First-principles data

(110)-oriented tetragonal RhCoNiAl3 surface [P4mm], 4.1 Å thick by PBEsol => surface formation energy 2.14 J m⁻²